Computed values

TaPb2 [Fddd] by PET-OMAD-S (machine-learned potential) → heat of formation 0.27 eV per atom
K2LiAlH6 [Fm-3m] by PBEsol → heat of formation -0.31 eV per atom